Calculated properties

RPBE//r2SCAN+rVV10 gives the ligand transfer F* + GaCl3 → Cl* + GaFCl2, which hands Cl to a top Al atom (originally bonded to 3 O and 3 F) on fluorinated α-Al2O3(0001), with 15.3 F per nm² (1.37 nm² cell) (remark: r2SCAN+rVV10 missed its lab check on barriers; a surface atom is also pulled from its site; the product has a lower form) an overall energy barrier, desorption included (largest energy rise from any state to any later state) of 2.37 eV.
RPBE//rev-vdW-DF2 gives N adatom on the Rh(111) surface with an initial CH2CHCH2 areal density of 3.0 nm⁻² (1.01 nm² of surface per periodic cell) (remark: the same calculation in rev-vdW-DF2 missed its lab check on clean surfaces) a formation energy relative to NH3(g) and H2(g) of 0.98 eV and a change in adsorbate binding energy from the clean surface (positive = weakened, negative = strengthened) of 0.21 eV.